Calculated properties

substrate-free Hf0.5Zr0.5O2 film 8 cation layers thick, cut parallel to the (110) plane of the monoclinic P21/c crystal, Hf and Zr in alternate planes, with 5 H2O taken up on each face per 38 Å² cell
functional: one-shot HSE06 on r2SCAN+rVV10 orbitals and geometries
remark: not checked against measurements; some molecules are loosely bound and turn easily; sensitive to the arrangement of H; the k-mesh can miss a band edge
EA (bulk band edge, higher-vacuum-level surface): 2.07 eV
electron affinity E_vac − EC (bulk EC, lower of the two faces' vacuum levels): 1.83 eV

a free-standing (111) film of 5 cation layers cut from monoclinic (P21/c) ZrO2, at -1.5% biaxial strain, bare
functional: one-shot HSE06 on r2SCAN+rVV10 orbitals and geometries
remark: not checked against measurements; the k-mesh can miss a band edge
electron affinity from the bulk CBM, averaged over both surfaces: 2.63 eV

substrate-free HfO2 film 8 cation layers thick, cut parallel to the (011) plane of the monoclinic P21/c crystal, with 3 H2O taken up on each face per 37 Å² cell
functional: one-shot HSE06 on r2SCAN+rVV10 orbitals and geometries
remark: not checked against measurements; sensitive to the arrangement of H; the k-mesh can miss a band edge
electron affinity from the bulk CBM, averaged over both surfaces: 0.88 eV

unsupported 8-cation-layer slab model of the (01-12) surface of α-Al2O3 (corundum, R-3c), indexed on a 4.8 × 4.8 × 13.0 Å cell, with 2 H2O taken up on each face per 24 Å² cell
functional: one-shot HSE06 on r2SCAN+rVV10 orbitals and geometries
remark: not checked against measurements; sensitive to the arrangement of H; the k-mesh can miss a band edge
electron affinity from the bulk CBM, averaged over both surfaces: -0.55 eV

free-standing brookite TiO2 nanosheet with (100) faces and 8 cation layers, indexed on a 9.2 × 5.4 × 5.1 Å cell, bare
functional: r2SCAN+rVV10
remark: not checked against measurements; the k-mesh can miss a band edge
electron affinity from the bulk CBM, averaged over both surfaces: 5.27 eV